As2 Be2 Eu1 (space group P-3m1, trigonal); r²SCAN+rVV10; calculated density 5.84 g/cc; energy above the lowest-energy combination of other phases -72 meV per atom; cohesive energy (E_coh) 4.02 eV atom⁻¹; density of states at the Fermi energy 0.18 per eV per atom